| crystal | symmetry | case | theory | result |
|---|---|---|---|---|
| SnGe2N4 | Imma | +1.5% biaxial strain in the (010) plane | r2SCAN | energy relative to the unstrained cell 7.782 meV/atom; mean in-plane stress, positive in tension 7.392 GPa |
| GaVTa | Imma | -1% biaxial strain in the (100) plane | optB88-vdW | density of states within about 0.2 eV of the Fermi level 0.730 states/eV per atom |